DFT results

wurtzite ZnO (P63mc), Os on Zn's site, charge +3, spin 1/2, about Cs symmetry, nucleus: Zn with 3 O at 1.89 to 1.97 Å, 3.11 Å from the atom with the most spin; DD-PBE0 on HSE06 geometries; CQ(⁶⁷Zn) 52.7 MHz; spin density integrated over the atom's Voronoi cell 0.009 electrons